Simulation summary

Formula & Space group & Theory & Volume [A^3/atom] \\
\hline
CrFeMn2Mo2 & C2/m, #12 & PBEsol & 12.0 \\
AgAl2Cu2 & P4/mbm, #127 & PBEsol & 14.0 \\